Computed values

the GeH₄/CoSi₂(111) adsorption system, bare substrate with Si-Co-Si trilayer termination (0.91 intact molecules per nm²) was studied in r2SCAN+rVV10 (remark: at best metastable, as a reacted form is lower in r2SCAN+rVV10), where its shortest nonbonded distance from adsorbate Ge to surface Co equals 4.18 Å and its largest change in Ge-H bond length on adsorption equals 0.004 Å.